DFT results

AlH2 adsorbed on Al-terminated Al3Ta(110) precovered with 17.9 Ta per nm², 1.4 nm² cell by rev-vdW-DF2 (remark: an adsorbed state may be short-lived) -> shortest bond from adsorbate Al to surface Ta 2.78 Å, shortest bond from adsorbate H to surface Ta 1.95 Å, longest Al-H bond length within the adsorbate 1.78 Å